Simulation summary

## monoclinic ScIn3Ga2P6 (space group #8)
PBEsol results
conduction-band effective mass: 0.12 m₀